Within RPBE//rev-vdW-DF2, the reaction Al(CH3)2(Cp)* → Al(CH3)(Cp)* + CH3* on Al/Ir-terminated IrAl(110) (remark: close to its periodic image, so may depend on the cell's size) is found to have a forward activation barrier from the adsorbed reactant of 0.38 eV and an apparent activation barrier, referenced to the gas-phase reactant of -0.81 eV.